## baddeleyite (zirconium dioxide), Ga-Hf pair (GaZr–HfZr), charge 0, spin 1/2, about C1 symmetry, nucleus: Zr with 7 O at 2.03 to 2.28 Å, 2.28 Å from the atom with the most spin
HSE06 results
remark: a lower, rearranged state exists; the isotropic part lacks core polarization
axial ⁹¹Zr hyperfine coupling b (A∥ = a + 2b): 0.62 MHz

## ordered Hf0.5Zr0.5O2 (Pc), W substituting for Hf (WHf), polar orthorhombic phase, Hf and Zr in alternate (001) planes, charge +1, spin 1/2, about C1 symmetry, nucleus: Zr with 7 O at 2.02 to 2.27 Å, 3.42 Å from the atom with the most spin
HSE06 results
remark: hardly checked against measurements for such a metal; the isotropic part lacks core polarization
axial ⁹¹Zr hyperfine coupling b (A∥ = a + 2b): -0.76 MHz

## zircon-type ZrSiO4, Y-vacancy pair (YZr–VO), charge 0, spin 1/2, about Cs symmetry, nucleus: Zr with 7 O at 2.08 to 2.25 Å, 3.14 Å from the atom with the most spin
DD-PBE0 on HSE06 geometries results
remark: this charge is never the stable one; the isotropic part lacks core polarization
axial ⁹¹Zr hyperfine coupling b (A∥ = a + 2b): -2.70 MHz

## m-hafnia, Zr-vacancy pair (ZrHf–VO), charge +1, spin 1/2, on the O site with 3 Hf at a mean 2.08 Å, about C1 symmetry, nucleus: Zr with 6 O at 2.03 to 2.24 Å, part of the defect and with the most spin
DD-PBE0 on HSE06 geometries results
remark: the isotropic part lacks core polarization
axial ⁹¹Zr hyperfine coupling b (A∥ = a + 2b): -14.6 MHz